formula; symmetry; method; result
pyrochlore Lu2V2O7; Fd-3m; r2SCAN+U; "Young's modulus 263 GPa; Poisson ratio 0.30; density 7.71 g/cm³; hydrostatic bulk modulus 219 GPa; universal anisotropy index 0.17; bulk over shear modulus 2.16"
C13H11NO5; P-1; r2SCAN+rVV10; "electrons per atom (filled shells, N 2p) 3.4; band centre from the valence band top (filled shells, N 2p) -7.05 eV"
ScNbP; Pnma; r2SCAN; "permittivity at 633 nm (ε1) 5.4; permittivity at 633 nm (ε2) 24"
Sc4Cu2AgGa; R-3m; r2SCAN; "absorption of a small sphere in water (400 to 700 nm) 20 μm²/μm³; absorption of a small sphere in water (700 to 1350 nm) 11 μm²/μm³"